Ca2MgAl2 (Immm, No. 71) was studied in DFT-r2SCAN, where its density equals 1.97 g/cm³, its energy above competing phases equals 73 meV/atom, its cohesive energy equals 2.80 eV/atom and its states at Fermi level equals 0.51 per eV per atom.
Within DFT-PBEsol, Sr2Mg17 (R-3m, No. 166) is found to have a density of 2.03 g/cm³ and a states at Fermi level of 0.49 per eV per atom.
Within DFT-PBEsol, BaLaAgCl6 (P-6, No. 174) is found to have a density of 4.41 g/cm³.
BeSnF4 (C222_1, No. 20) was studied in DFT-r2SCAN, where its density equals 3.80 g/cm³, its energy above competing phases equals 21 meV/atom and its cohesive energy equals 4.69 eV/atom.